DFT results

Calculations on isolated Bi atom on defective free-standing ML 1T-PtSe2 (one V_Se, upper Se sublayer) (at the transition state for passing through) with r2SCAN+rVV10 yield a net magnetic moment (spin) of 1 μ_B. With r²SCAN, we obtain for CsCl-type RhY (r2SCAN structure) a Fermi velocity averaged over the Fermi surface of 6.36 ×10⁵ m/s. Calculations on the reaction Si-N + HF → Si-F + H-N of one molecule with one Si-N bond in hydrogenated amorphous silicon nitride (a-SiN:H, 20 at.% H, Si44N62H26 supercell) (at one 1.79 Å bond picked for a low transition state, with the attacked Si bonded to 1 H and 3 N, and the leaving N to 1 H and 2 Si at angles of 109° and 136° to the bond) with r2SCAN on r2SCAN+rVV10 geometries (remark: the same calculation in r2SCAN+rVV10 missed its lab check on reaction energies; the glass is a bond-switching model; the molecule falls apart with no barrier) yield a reaction energy relative to the gas-phase molecule and the pristine glass (negative = exothermic) of -1.66 eV. Calculations on an ordered monolayer of the phosphonic acid C12H24F3O3P (R-PO(OH)2 → RPO3H* + ½ H2, R = 12,12,12-trifluorododecyl) on clean ruthenium (0001) surface with rev-vdW-DF2 (remark: not checked against measurements; a small difference, which magnifies errors) yield a reaction energy ΔEr per molecule inserted into the monolayer (from 3.17 to 3.97 molecules/nm², negative if downhill) of -3.3 eV and a reaction energy ΔEr per molecule inserted into the monolayer (from 3.97 to 4.54 molecules/nm², negative if downhill) of -3.1 eV. Calculations on Si-substituted Hf0.5Zr0.5O2 in the antipolar orthorhombic Pbca structure (6.25% of cation sites) with uncompensated vacancies on 3.12% of the O sublattice (stress-free, one quasi-random Hf15Zr15Si2O62 cell) with PBEsol (remark: not checked against measurements; the polar phase is strongly distorted) yield a ΔE relative to the polar Pca2_1 phase of 22.9 meV per formula unit. Calculations on PbZrO3 (defect pyrochlore) (stress-free) with LDA (remark: not checked against measurements; the defect-pyrochlore cell's phonons weren't tested) yield an energy with the perovskite phase taken as zero of 669.0 meV per formula unit. With r2SCAN-D4//ωB97X-D3(BJ), we obtain for the gas-phase ion-pair formation e⁻ + SiMe3Cl → SiMe2Cl⁺ + CH3⁻ + e⁻ (remark: not checked against measurements) a thermodynamic energy threshold E_thr at 0 K of 10.57 eV. Calculations on Ni(111): SiHOC(CH3)(CHC(CH3)(O))* -> SiOC(CH3)(CHC(CH3)(O))* + H* with harmonic transition-state theory on r2SCAN+rVV10//rev-vdW-DF2 (remark: the same calculation in rev-vdW-DF2 missed its lab check on barriers) yield a decadic logarithm of the forward rate coefficient in s⁻¹ at 200 °C of 7.8, a decadic logarithm of the forward rate coefficient in s⁻¹ at 300 °C of 8.7, a decadic logarithm of the forward rate coefficient in s⁻¹ at 400 °C of 9.4 and a log10 of the reverse rate constant in s⁻¹ at 300 °C, per site at unit coverages of 8.7. With r²SCAN, we obtain for Rh_Ni in CsCl-type AlNi (remark: not checked against measurements) a triply degenerate eigenvalue of the elastic dipole tensor (> 0 for dilatation of the crystal) of 4.1 eV. Calculations on an O atom (bonded to 4 In at 2.12 to 2.28 Å) in amorphous In-Ga oxide (In:Ga = 2:1) (defect-free, quenched sample 1) with LAK on r2SCAN geometries (remark: such values missed their lab check; a learned potential made the glass) yield a ¹⁷O NMR quadrupolar coupling parameter C_Q of 1.41 MHz. Calculations on the reaction N-H* + MoF6 → N-MoF5* + HF (first ligand exchange) on (0001) surface of β-Si3N4 covered by 6.0 NH2 and 6.0 NH per nm² (1.50 nm² cell) with RPBE//r2SCAN+rVV10 (remark: not checked against measurements) yield an adsorption energy before reaction, E(adsorbed) − E(separated) of 0.15 eV. Calculations on an H atom (neighbours Zn at 1.73 Å (which has 3 O), In at 1.80 Å (4 O); nearest O at 2.49 and 2.54 Å) at interstitial H (charge -1; as H on metal; nearest metals Zn at 1.7 Å, In at 1.8 Å, In at 2.8 Å, Ga at 3.3 Å and Zn at 3.5 Å) in amorphous InGaZnO4 generated with a cooling rate of 3 K/ps with HSE06 on r2SCAN geometries (remark: such values missed their lab check, which had only other elements; a learned potential made the glass; usually not the lowest form at this charge) yield an electric quadrupole coupling constant C_Q of the ²H nucleus of 0.061 MHz and an electric field gradient asymmetry parameter of 0.53. Calculations on W((CH3)3CN)2(N(CH3)2)2 adsorbed on Si-terminated tetragonal WSi2(112) with rev-vdW-DF2 yield an adsorption zero-point energy difference, adsorbed minus free state of 0.18 eV, a Bader charge on the adsorbate (net) of -0.57 e, an adsorption-induced work function shift Δφ for a surface area of 1.66 nm² per adsorbate of -1.34 eV and a highest-frequency harmonic mode of the adsorbate of 3055 cm⁻¹. Calculations on ScNi2In (Fm-3m) ((110) top surface, current along [1-10], single crystal with fully diffuse surfaces) with r2SCAN + a Boltzmann size-effect model (remark: not checked against measurements; its bulk resistivity comes from a calculation that missed its lab check) yield a resistivity of a 5 nm wide square wire at 295 K of 35.7 μΩ cm, a resistivity of a 10 nm wide square wire at 295 K of 24.6 μΩ cm and a resistivity of a 20 nm wide square wire at 295 K of 19.3 μΩ cm. With ωB97M-V//ωB97X-D3(BJ), we obtain for the protolytic elimination of HBr from TaBr5 + CH3OH to form Ta(CH3O)Br4 in the gas phase (remark: this method missed its lab check on transition metals' reaction enthalpies) an enthalpy of reaction at 298 K of -47.9 kJ/mol, a reaction free energy ΔG at 100 °C and 1 bar of -49.7 kJ/mol, a reaction free energy ΔG at 200 °C and 1 bar of -49.9 kJ/mol, a reaction free energy ΔG at 300 °C and 1 bar of -50.2 kJ/mol and a reaction free energy ΔG at 400 °C and 1 bar of -50.5 kJ/mol. Calculations on a C atom (in C5H9O2; bonded to 3 H and C; one of 3 alike) of reacted tBuCOOH (split into C5H9O2 (on Ti) and H (on Ti)) on bare (100) face of TiN (coverage 0.86 per nm²) with RPBE ΔSCF on r2SCAN+rVV10 geometries (remark: not checked against measurements; other products may be lower; the hole is probably overscreened in this small cell; a charge-transfer final state, so the main line may lie higher) yield a core-level C 1s binding-energy shift (relative to C bonded to 3 H and C in gaseous tBuCOOH, after adding the adsorbate-free surface's work function) of -2.04 eV.